We ran r2SCAN meta-GGA on a (0 1 0)-oriented surface of HoRu2B2 (space group No. 70) and found that its work function is 4.2 eV.
We ran r2SCAN+rVV10 on a (10-14)-oriented surface of CaGaSn (space group No. 194) and found that its work function is 4.1 eV.
We ran r2SCAN meta-GGA on the (2-1-16) surface of Y8TiN6 (space group R-3) and found that its work function is 2.6 eV.
We ran r2SCAN meta-GGA on a (1 0 1)-oriented surface of NbRhGe (space group No. 62) and found that its work function is 4.2 eV.